| crystal | space group | system | functional | γ_surf [J m-2] |
|---|---|---|---|---|
| Li2AlO(BO3) | P21/c | (001) surface, ending in O over B | DFT (r2SCAN) | 1.58 |
| Ba2Nb6O21Te2 | C2/m, No. 12 | (20-1) surface, terminated by a half-occupied layer of O over 3 O | DFT (r2SCAN) | 0.68 |
| ErGaNi | Pnma, No. 62 | (001) surface, terminated by Er over Ni | DFT (r2SCAN) | 1.73 |
| Bi5La3Ti | P63/mcm, No. 193 | (10-11) surface, terminated by a half-occupied layer of LaBi over Bi | r2SCAN+rVV10 | 0.93 |
| Cl6LiRb2V | C2/m, No. 12 | (31-1) surface, terminated by 2 Cl over Rb2LiVCl2 | r2SCAN+U | 0.19 |
| AlH6La | R-3m, No. 166 | (01-12) surface, terminated by H over 2 H | DFT (r2SCAN) | 0.98 |
| Au2InZr2 | P4/mbm, No. 127 | (110) surface, terminated by a half-occupied layer of In over Zr | DFT (r2SCAN) | 1.64 |
| Ca3MgPd3 | Cmcm | (010) surface, ending in 2 Ca over Pd and 2 Pd | DFT (r2SCAN) | 0.83 |